Computed values

NiAs-type baria (space group P63/mmc), +1.2% uniaxial strain along [1-100] | PET-OMat-S (machine-learned potential) | strain-induced change in total energy: 0.561 meV atom⁻¹ | σ (uniaxial, tension positive): 0.740 GPa